We ran r²SCAN+rVV10 on ULiRbS3 [Cmcm] and found that its magnitude of the Li quadrupole coupling constant is 0.053 MHz and its highest nuclear quadrupole resonance frequency of lithium is 0.030 MHz.

When NiZnSrF6 [P-31c] is calculated with r²SCAN+U, the me* is 2.20 m_e.

We ran r²SCAN+rVV10 on C6H7NO3S [P21/c] and found that its mean Bader atomic volume of carbon is 10.2 Å³, its mean Bader atomic volume of hydrogen is 4.5 Å³, its mean Bader atomic volume of oxygen is 17.5 Å³, its mean Bader atomic volume of nitrogen is 13.3 Å³ and its mean Bader atomic volume of sulfur is 5.0 Å³.

When AgZn4Al7 [P-3m1] is calculated with r²SCAN, the n(Ag 4d) per atom summed over filled states is 9.8, the silver 4d band centre (filled states only, Fermi level at zero) is -5.79 eV, the n(Zn 3d) per atom summed over filled states is 9.9, the zinc 3d band centre (filled states only, Fermi level at zero) is -7.93 eV, the n(Al 3p) per atom summed over filled states is 2.5 and the aluminum 3p band centre (filled states only, Fermi level at zero) is -4.47 eV.

When Zn8Ag [I4/mmm] is calculated with r²SCAN, the worst-axis resistivity scaling figure of merit ρ0 × λ is 7.89 ×10⁻¹⁶ Ω m².

When NiPd2Au [R-3m] is calculated with r²SCAN, the on-site magnetic moment m_Ni is 1.17 μ_B and the on-site magnetic moment m_Pd is 0.22 μ_B.

When AlLaSi [I-4m2] is calculated with r²SCAN, the ε2 at 0.5 eV excluding the intraband (Drude) term is 68, the ε2 at 0.75 eV excluding the intraband (Drude) term is 49, the ε2 at 1 eV excluding the intraband (Drude) term is 33, the ε2 at 1.25 eV excluding the intraband (Drude) term is 29, the ε2 at 1.5 eV excluding the intraband (Drude) term is 24 and the ε2 at 2 eV excluding the intraband (Drude) term is 15.

When NiTi3 [Pm-3n] is calculated with r²SCAN, the logarithmic volume derivative of the magnetic moment is 1.93 and the inverse volume compressibility is 139 GPa.

We ran r²SCAN on Au5NiMg6 [Cmmm] and found that its shear modulus is 31.6 GPa, its Young's modulus (Y) is 85.2 GPa, its ν is 0.35, its volumetric mass density is 9.75 g/cm^3, its inverse volume compressibility is 92.5 GPa and its AU is 3.9.

We ran r²SCAN on Mo3Cu2Se4 [P-1] and found that its Drude plasma energy ħΩ_p is 0.99 eV, its rms Fermi velocity ⟨v_F²⟩^(1/2) is 1.32 ×10⁵ m/s, its bulk resistivity × electron mean free path is 81.2 ×10⁻¹⁶ Ω m², its smallest principal plasma frequency is 0.65 eV, its maximum plasma frequency is 1.37 eV and its product of resistivity and electron mean free path along the most favourable axis is 52.9 ×10⁻¹⁶ Ω m².

We ran r²SCAN on Tc2Ra3O7 [I4/mmm] and found that its mh* (ab plane) is 3.5 m_e and its hole mass parallel to the c-axis is 18 m_e.

We ran r²SCAN on Ir2Sr3O9 [R-3c] and found that its Néel temperature TN is 145 K, its magnetic transition temperature (MFA) is 312 K, its Curie–Weiss temperature is -334 K, its energy width of the spin-wave spectrum is 55 meV and its spin-wave velocity along the slowest direction is 17 km s⁻¹.

When Pd2YGeSi [P4/nmm] is calculated with r²SCAN, the formation energy per atom is -0.87 eV atom⁻¹.

We ran r²SCAN on Ti2V3C4 [C2/m] and found that its electronic DOS at the Fermi energy is 0.42 per eV per atom.

When PuSr2NaO6 [P21/c] is calculated with r²SCAN, the energy above hull (E_hull) is 0.0 meV per atom, the energy of cohesion is 5.29 eV atom⁻¹, the volumetric mass density is 6.09 g/cm^3 and the formation energy per atom including spin-orbit coupling is -2.860 eV atom⁻¹.

When C16H23N3O5 [P1] is calculated with r²SCAN+rVV10 shifted to the HSE06 gap, the direct absorption edge (α = 1 μm⁻¹) is 3.84 eV, the computed offset of the absorption onset above the band gap is 0.19 eV, the direct absorption edge (α = 10 μm⁻¹) is 3.84 eV, the optical absorption coefficient for vertical transitions at a wavelength of 589 nm is 0.00 per μm and the theoretical maximum power conversion efficiency of a 0.5 μm thick solar cell from direct absorption is 0.2 %.